DFT results

Compound; Space group; Functional; Result
Hf2Pt9In; P4/mmm; r²SCAN; "electron occupation of the 5d subshell per hafnium atom 2.9; normalized first moment of the occupied Hf 5d projected density of states about EF -3.89 eV; electron occupation of the 5d subshell per platinum atom 9.0; normalized first moment of the occupied Pt 5d projected density of states about EF -3.51 eV; electron occupation of the 5s subshell per indium atom 1.2; normalized first moment of the occupied In 5s projected density of states about EF -6.31 eV"
Mg₂ScCl₆; P1̄, No. 2; r2SCAN+rVV10; "electron occupation of the 3d subshell per scandium atom 1.6; occupied Sc 3d band centre relative to the VBM -2.90 eV; electron occupation of the 3p subshell per chlorine atom 5.6; occupied Cl 3p band centre relative to the VBM -5.89 eV"